First-principles data

PdPt₃Ni₄Ge₂Ti₂ (I4mm) was studied in r²SCAN (remark: doubtful: the cell and its end members may not have kept one structure), where its Pd₂Ni₂GeTi–Pt₂Ni₂GeTi mixing energy (P4mm endmembers as reference) equals -21.21 meV/atom.
Within DFT-LDA, a lead dopant on a tin site (Pb_{Sn}) in La₂YSn (P4/mmm) (doped with 25% lead) is found to have a DOS within ~0.4 eV of EF of 1.268 states/eV per atom.
Within HSE, an arsenic dopant on a tellurium site (As_{Te}) in ordered KNaSe₀.₅Te₀.₅ (P4mm) (substitution level 1/8) (remark: doubtful) is found to have a calculated maximum bandgap in the neighbourhood of the Fermi energy of 1.096 eV.
Within HSE, a (110) slab of AgIn₄ (I4/mmm) (film 7.0 angstroms in thickness) (remark: doubtful) is found to have a DOS within ~0.2 eV of EF of 0.348 states/eV per atom.
Within MACE-MPA-0 (machine-learned potential), ordered Hf₀.₅Zr₀.₂₅Ti₀.₂₅N (C2/m) is found to have a B0 of 261 GPa.
Within GGA-PBEsol, a (001) slab of Rb₂ZrCl₂I₄ (C2/m) (film 19.2 angstroms in thickness) is found to have a surface formation energy of 0.06 J/m2.
Within r²SCAN, neutral boron in an interstitial position (Bᵢ) in TaMo₂RuGe₈ (Pm) (periodic cell with 24 atoms) is found to have a maximum atomic displacement in the host lattice of 0.249 Å.
Within PET-MAD-S 1.6 (machine-learned potential), Cu2HgGeS3Te (Cm) is found to have a B0 of 63 GPa.
Within r²SCAN+D3(BJ)-ATM, a neutral copper monovacancy (V_{Cu}) (site 2 of 3) in ordered SrCu₂Sn₀.₅Ge₁.₅ (P4̄m2) (relative to the pure elements, supercell of 30 atoms) is found to have a defect formation enthalpy ΔHf of 1.04 eV.
Within WC, neutral antisite tantalum on the niobium sublattice (Ta_{Nb}) in TaNbCo₃Al₃ (P4mm) (relative to the pure elements, supercell of 32 atoms) (remark: doubtful: it includes the strain energy of another functional's geometry) is found to have a defect formation enthalpy ΔHf of 0.16 eV.
Within r²SCAN, the (100) surface of FeIr2 (C2/m) (18.6 Å film) (remark: not the ground state; doubtful) is found to have an E_vac − EF of 5.04 eV.
ordered BaTe₀.₂₅Se₀.₇₅ (Im3̄m) was studied in WC, where its calculated bandgap energy equals 0.99 eV.
Sc5SiTe5 (C2/m) was studied in GGA-PBEsol, where its mean atomic volume equals 25.3 Å³/atom.
La substituting for Y in MgYSc2Zn4 (R-3m) (25% La) was studied in r²SCAN, where its DOS within ~0.4 eV of EF equals 0.586 states/eV per atom.
Within r²SCAN, Y₃Cu (P4/mmm) is found to have a formation enthalpy of -0.08 eV atom⁻¹.
Within PBEsol+SOC, a (100) slab of TiAgAl₂ (I4̄m2) (film 9.7 angstroms in thickness) is found to have an E_vac − EF of 4.26 eV.